Simulation summary

NaCuO (space group I4/mmm) by DFT (PBEsol) => calculated maximum bandgap in the neighbourhood of the Fermi energy 1.268 eV, calculated HOMO-LUMO energy gap ΔE_HL 1.268 eV
Cd4Se3S (space group P-43m) by DFT (PBE) => highest phonon frequency at q = 0 for the cell used in the calculation 238.8 1/cm, ΔE_mix vs. F-43m CdSe and F-43m CdS 4.318 meV/atom